| formula | space group | method | bulk modulus [GPa] | experiment |
|---|---|---|---|---|
| cubic CdSe | F-43m | PET-OMAD-S+D3(BJ) (machine-learned potential) | 56 | CdSe (P63mc): bulk modulus 53 GPa |
| Mg6SiSnGe | Imm2 | PBEsol | 51 | - |
| CoFe2Mn | P3m1 | MEAM (force field) | 176 | - |
| ordered CdTe0.75Se0.25 | P-43m | optB88-vdW | 39 | - |